DFT results

* CaRh2GeP (I4mm), on the lattice of BaRh2GeP: DFT (PBEsol) DOS within ~0.2 eV of E_F 0.348 states/eV per atom, directionally averaged bare plasma frequency 3.353 eV, free-carrier plasma energy in the ab plane 3.535 eV, c-axis unscreened plasma energy 2.954 eV, (ρλ)_avg over directions 22.82 10⁻¹⁶ Ω m², ρλ figure of merit for basal-plane transport 21.25 10⁻¹⁶ Ω m²
* V2Ni2PtPd (Pmm2), -1.5% biaxial strain in the (100) plane: HSE06 hybrid DFT DOS within ~0.2 eV of E_F 0.567 states/eV per atom, energy difference ΔE with respect to the unstrained lattice 5.832 meV per atom, average in-plane stress (σ_xx + σ_yy)/2 (tensile > 0) -4.432 GPa
* TiVW2 (Cmmm): optB88-vdW DOS within ~0.2 eV of E_F 1.185 states/eV per atom, average Fermi velocity 3.590 10⁵ m/s
* AlNiP (P-6m2): WC DOS within ~0.2 eV of E_F 0.373 states/eV per atom, average Fermi velocity 7.835 10⁵ m/s
* Ti4TaIr3 (I4/mmm): HSE06 hybrid DFT DOS within ~0.2 eV of E_F 0.226 states/eV per atom
* Sb3Se2 (R-3m): WC DOS within ~0.2 eV of E_F 0.619 states/eV per atom
* Ge7Sn (Cm): DFT (PBEsol) DOS within ~0.2 eV of E_F 0.034 states/eV per atom
* ScTe (P63/mmc), at 4.5 GPa: r2SCAN meta-GGA DOS within ~0.2 eV of E_F 0.535 states/eV per atom